Calculated properties

compound	system	theory	highest force resisting detachment of SiCl from the surface [eV/Å]	vertical displacement of SiCl at maximum force [Å]	polar emission angle of SiCl on clearing the surface [deg]	translational kinetic energy of SiCl parallel to the surface at the moment of escape [eV]	rovibrational kinetic energy of SiCl as it clears the surface [eV]	kinetic energy of the substrate when the SiCl group clears the surface [eV]
H-passivated Si(100)-2×1 (one H on every dimer atom) after H-to-Cl exchange at an areal density of 1.7 nm⁻²	recoil ejection of SiCl from the surface, 10.16 eV center-of-mass recoil of SiCl along the outward normal, with its Si atom 1.95 Å below the highest atom and 3 Si-Si bonds to the substrate, cell area 1.18 nm², T = 0 K, one trajectory	r²SCAN molecular dynamics	4.95	1.17	36	0.25	0.55	1.30